Simulation summary

a HfPtSi(010) slab (space group P2$_{1}$/m) (7.8-Å-thick slab) was studied in r²SCAN+SOC, where its calculated band gap equals 0.0 eV.
Within HSE12, a RhPt$_{2}$Ga$_{2}$(0001) slab (space group P$\bar{3}$m1) (10.4-Å-thick slab) is found to have a calculated band gap of 0.0 eV.
BaNi2Zn3 (space group Cmcm) was studied in PBEsol+DMFT, where its calculated band gap equals 0.0 eV.
Within SCAN+rVV10, Ge$_{3}$Si$_{2}$ (space group Imm2) is found to have a calculated band gap of 0.6 eV. Experiment gives Si0.4Ge0.6 (alloy, amorphous) an optical gap of 1.41 eV (film, hydrogenated alloy).
Within r²SCAN0, Li$_{6}$Sn$_{2}$SiF$_{18}$ (space group P3) is found to have a calculated band gap of 9.5 eV.
Within DFT (PBEsol), YbNi2AsP (space group Fmm2) (remark: doubtful: it relaxed to a cell whose proportions differ from the given one's by over 8%) is found to have a calculated band gap of 0.0 eV.
Within HSE06 hybrid DFT, the (100) surface of Ni7GaP2 (space group I4/mmm) (3.6 Å film) is found to have a calculated band gap of 0.0 eV.
a SnSiGe$_{2}$(10$\bar{1}$0) slab (space group P$\bar{3}$m1) (d$_{slab}$ = 7.1 Å, hydrogen termination) was studied in HSE06 hybrid DFT, where its calculated band gap equals 1.2 eV.
Ba4PoI4 (space group C2/m) was studied in HSE06 hybrid DFT, where its calculated band gap equals 0.0 eV.
ZrSn$_{3}$Te$_{4}$S$_{4}$ (space group P2/m) was studied in DFT-LDA, where its calculated band gap equals 0.0 eV.
Within HSE03, BaAg$_{2}$O$_{2}$ (space group I4$_{1}$/amd) is found to have a calculated band gap of 2.8 eV.
Within HSE06 hybrid DFT, a WPd$_{2}$Ag(110) slab (space group P4/mmm) (3.9-Å-thick slab) is found to have a calculated band gap of 0.0 eV.
Within r²SCANh, Sn$_{2}$O$_{3}$ (space group R$\bar{3}$) is found to have a calculated band gap of 3.2 eV.
Within HSE06 hybrid DFT, GaO (space group P4$_{1}$2$_{1}$2) is found to have a calculated band gap of 4.9 eV.
Ga$_{6}$Al$_{4}$AsN$_{3}$P$_{6}$ (space group C2) was studied in DFT (PBEsol), where its calculated band gap equals 0.5 eV.
a TaWCr$_{2}$(110) slab (space group Fm$\bar{3}$m) (6.4-Å-thick slab) was studied in HSE06 hybrid DFT, where its calculated band gap equals 0.0 eV.